Task: estimate the r²SCAN+rVV10 result for TiAl(110) on a Nd2O2Te(102) substrate (remark: this method failed a lab check: work of separation).
Answer: work of separation 1.38 J/m²

Q: What does r²SCAN+rVV10 give for NiB(111) on a LaCuO2(01-12) substrate, fit 2 (remark: this method failed a lab check: work of separation)?
A: The work of separation is 1.73 J/m².

Q: What does r²SCAN+rVV10 give for I41/a ZrGeO4(001) on P21/m HfS3(001)?
A: The work of separation is 0.352 J/m², the shortest distance across is 3.09 Å and the interface dipole is 0.234 eV.

Task: estimate the r²SCAN+rVV10 result for Cu(111) on a BaMg2As2(0001) substrate, fit 2 (remark: this method failed a lab check: work of separation).
Answer: work of separation 1.41 J/m²

Q: What does r²SCAN+rVV10 give for NiSi2(110) on an In4Sn3O12(100) substrate (remark: this method failed a lab check: work of separation)?
A: The work of separation is 1.34 J/m².

Task: estimate the r²SCAN+rVV10 result for bcc W(110) on an As2SO6(001) substrate (remark: this method failed a lab check: work of separation).
Answer: work of separation 1.62 J/m²

Task: estimate the r²SCAN+rVV10 result for Cu2CdGeTe4(001) on an InP(110) substrate.
Answer: work of separation 0.562 J/m², shortest distance across 2.20 Å and interface dipole -0.0238 eV

Q: What does r²SCAN+rVV10 give for Ba5Sb4(100) on a SnO2(110) substrate?
A: The work of separation is 1.90 J/m², the shortest distance across is 2.39 Å and the interface dipole is -1.70 eV.

Q: What does r²SCAN+rVV10 give for Pm-3m K3AuO(110) on R-3c Al2O3(01-12)?
A: The work of separation is 1.21 J/m², the shortest distance across is 1.79 Å and the interface dipole is -4.92 eV.

Q: What does r²SCAN+rVV10 give for Pm-3m SrMg(100) on R-3m NaScO2(10-14) (remark: this method failed a lab check: work of separation)?
A: The work of separation is 0.851 J/m².

Q: What does r²SCAN+rVV10 give for I41/amd Sn(110) on C2/m Nb2Se(001), fit 3?
A: The work of separation is 0.920 J/m², the shortest distance across is 2.88 Å and the contact potential is 0.873 eV.

Q: What does r²SCAN+rVV10 give for hexagonal Co(0001) on a SrAgP(0001) substrate (remark: this method failed a lab check: work of separation)?
A: The work of separation is 2.18 J/m².

Task: estimate the r²SCAN+rVV10 result for Fm-3m La(110) on Pnma LaYO3(100) (remark: this method failed a lab check: work of separation).
Answer: work of separation 1.43 J/m²

Q: What does r²SCAN+rVV10 give for CoAsS(010) on an AlP(100) substrate?
A: The work of separation is 1.39 J/m², the shortest distance across is 2.32 Å and the interface dipole is 0.208 eV.

Task: estimate the r²SCAN+rVV10 result for cubic CdS(111)A on a rhombohedral InSe(0001) substrate.
Answer: work of separation 0.369 J/m², shortest distance across 3.06 Å and interface dipole 0.392 eV

Q: What does r²SCAN+rVV10 give for Cu(100) on a BeO(10-10) substrate (remark: this method failed a lab check: work of separation)?
A: The work of separation is 0.881 J/m².